DFT results

| Compound | Symmetry | Theory | K0 [GPa] |
|---|---|---|---|
| HfScAu8Zn2 | P-1 | PET-OMat-S (machine-learned potential) | 120 |
| Rb₂ThPbS₄ | P2/m, no. 10 | MACE-MPA-0+D3(BJ) (machine-learned potential) | 35 |
| V2Se3Te | P-6m2 | r²SCAN+D3(BJ) | 40 |
| Na4SiCN4 | C2/m | PET-MAD-S 1.6 (machine-learned potential) | 41 |